hexagonal GaN, substitutional K impurity at the Ga site, charge -2 by PBEsol => on-site force constant of K (softest direction) 9.7 eV/Å², on-site force constant of K (intermediate direction) 9.7 eV/Å², on-site force constant of K (stiffest direction) 10.0 eV/Å²